crystal; space group; method; net magnetization [Bohr magnetons per atom]
Al₃K₄Si₃O₁₂Br; P-43n; DFT (r2SCAN); 0.00
PdMoNa₂As₂; Pccm; DFT (r2SCAN); 0.00
KScTe2; P63/mmc; r2SCAN+rVV10; 0.00
RhAgP₂S₆; P-31c; DFT (r2SCAN); 0.00